Calculated properties

## wurtzite GaN with P on 2.08% of the anion sites, stress-free, Ga48PN47 cell
r2SCAN+rVV10 results
mean Born effective charge of Ga (perpendicular to c): 2.63 e
mean Born effective charge of Ga (along c): 2.77 e
mean Born effective charge of N (perpendicular to c): -2.66 e
mean Born effective charge of N (along c): -2.79 e
mean Born effective charge of P (perpendicular to c): -1.54 e
mean Born effective charge of P (along c): -1.74 e